AM05 run on Al3PSb2 (space group Imm2) finished: calculated smallest direct gap = 0.855 eV
DFT (r2SCAN) run on F₄SbTl (space group C2, #5), -2% biaxial strain in the (001) plane finished: calculated smallest direct gap = 4.501 eV
hybrid DFT (HSE06) run on Al₂B₂O₇Sr (space group R32, #155) finished: calculated smallest direct gap = 6.414 eV
DFT-LDA run on C₅PbSi₄ (space group Imm2, #44) finished: calculated smallest direct gap = 0.787 eV
r2SCAN+rVV10 run on Cs4AuCuAs2 (space group C2/m), +0.75% uniaxial strain along [100] finished: calculated smallest direct gap = 1.175 eV
hybrid DFT (HSE06) run on Cd₄SSe₃ (space group Pmmm, #47), on the lattice of Sn4SSe3 (remark: doubtful) finished: calculated smallest direct gap = 0.553 eV
HISS run on BeCdSn2SbAs3 (space group Cm), -3.6% biaxial strain in the (001) plane, other dimensions held finished: calculated smallest direct gap = 0.927 eV, energy relative to the unstrained cell = 33.61 meV/atom, mean in-plane stress, positive in tension = -6.208 GPa
hybrid DFT (HSE06) run on AgCd₂InS₄ (space group Cm, #8), on the lattice of Mg2AgInS4 finished: calculated smallest direct gap = 1.387 eV